First-principles data

Crystal	Space group	System	Theory	Ionization potential [eV]
rhombohedral BSe	R3m, no. 160	free-standing 2D crystal, 2 layers	HISS	6.35